Calculated properties

When Ga substituting for Ge in MoGeSi (I4mm) (1 in 9) is calculated with PBE (remark: doubtful: it includes the strain energy of another functional's geometry), the substitution energy is -0.05 eV.
We ran PBE on ordered Hf₀.₅Zr₀.₅C(112̄0) (R3̄m) (5.0 Å thin film) and found that its work function is 3.56 eV.
We ran LAK on MnWO4 (P2/c) and found that its largest spin moment on one atom is 4.438 μB. When it is measured, the ordered moment is 4.42 μB (for Mn).
When Cd₄Zn₂Te₃S₃ (C2) is calculated with HSE06@PBE, the calculated band gap is 1.42 eV.
When MgCdSSe (P3m1) is calculated with BLYP (remark: doubtful: it includes the strain energy of another functional's geometry), the formation energy is -1.09 eV/atom.
We ran r2SCAN on InAl3As4 (P-43m) and found that its calculated widest gap near the Fermi level is 1.679 eV and its calculated gap between filled and empty levels is 1.679 eV.
We ran SevenNet-l3i5 (machine-learned potential) on InAlGa₂O₆ (R3) and found that its formation energy is -2.02 eV/atom.
When bronze-phase TiO₂(100) (11.8 Å thin film) is calculated with HSE06, the ionization potential is 8.56 eV. In the lab, TiO2 (phase not stated) shows an ionisation energy of 7.3 eV.
When the (100) surface of Ta5Nb (P2/m) (11.3 Å film) is calculated with PBEsol, the surface energy is 2.92 J/m2.
When the point defect V_O× (site 2 of 3) in ordered Ge₀.₂₅Si₀.₇₅O₂ (Cmmm) (24-atom supercell) is calculated with rSCAN, the calculated widest gap near the Fermi level is 3.560 eV and the calculated gap between filled and empty levels is 3.560 eV.
When Cd3ZnS3Se (R3m) is calculated with HSE06@PBE, the calculated widest gap near the Fermi level is 2.046 eV and the calculated gap between filled and empty levels is 2.046 eV.
When Sn3SiO8 (C2) is calculated with PBE (remark: doubtful), the formation energy is -1.68 eV/atom.